According to r2SCAN+rVV10, a C atom (in C4H13N2Si; bonded to 3 H and N; one of 4 alike) of the adsorbed product of the step N-H* + SiH(NMe2)3 → N-SiH(NMe2)2* + HNMe2 on NH2/H-terminated AlN(10-10) (one NH2 on each top-layer Al, one H on each top-layer N) (adsorption density 1.08 nm⁻²) (remark: the product may have lower forms) has a shortest bond length C-H of 1.09 Å, a longest bond length C-H of 1.10 Å, a bond length C-N of 1.45 Å and a height above the adsorbate-free surface's top heavy atom of 3.4 Å.